According to r²SCAN+rVV10, a C atom (bonded to 2 C and N) of intact adsorbed aniline on amorphous Si3N4 with 4.3 F and 4.3 NH per nm² (coverage 0.86 per nm²) (remark: one small patch, and a learned potential made the glass; the surface is metastable, as it has a lower form) has a carbon–carbon bond length of 1.39 Å, a carbon–nitrogen bond length of 1.44 Å and a z coordinate relative to the highest non-hydrogen atom of the slab without adsorbate of 0.7 Å.